| formula | space group | case | functional | result |
|---|---|---|---|---|
| Sc$_2$Ir$_3$Sn$_2$ | R3m | - | r2SCAN+SOC | density of states within about 0.2 eV of the Fermi energy 0.353 states/eV per atom |
| Ti$_5$TaSiC$_3$ | P3m1 | - | MN15-L | density of states within about 0.2 eV of the Fermi energy 0.625 states/eV per atom |
| PtAg$_3$Cu$_4$ | Pmm2 | (010) in-plane biaxial strain of +1.5% | AM05 | density of states within about 0.2 eV of the Fermi energy 0.244 states/eV per atom |
| Cu$_4$PtAl$_5$ | P4/mmm | - | SOGGA11 | density of states within about 0.2 eV of the Fermi energy 0.253 states/eV per atom |
| Hf$_2$Ni$_4$ZnGa | P$\bar{3}$m1 | uniaxially strained by +1.6% along [1$\bar{1}$00], zero transverse strain | GGA-PBEsol | density of states within about 0.2 eV of the Fermi energy 0.645 states/eV per atom; E$_{strained}$ − E$_{unstrained}$ 2.551 meV/atom; uniaxial stress (tension positive) 3.984 GPa |
| YPt$_2$Sn | P6$_3$/mmc | - | GGA-PBEsol | density of states within about 0.2 eV of the Fermi energy 0.443 states/eV per atom |
| FePd$_7$ | Fm$\bar{3}$m | (110) in-plane biaxial strain of +0.75% | GGA-PBEsol | density of states within about 0.2 eV of the Fermi energy 1.334 states/eV per atom; spin polarization P close to the Fermi level -32.75 %; largest on-site spin moment 3.306 μ_B; magnetocrystalline anisotropy energy E$_{MCA}$ (positive favors an easy axis) 0.001 meV/atom; magnetocrystalline anisotropy energy density (positive for an easy axis) 0.012 MJ/m³; orbital magnetic moment of the most magnetic element 0.078 μ_B |
| VCo$_3$Ge$_3$Si | R3 | - | MGGAC | density of states within about 0.2 eV of the Fermi energy 0.854 states/eV per atom |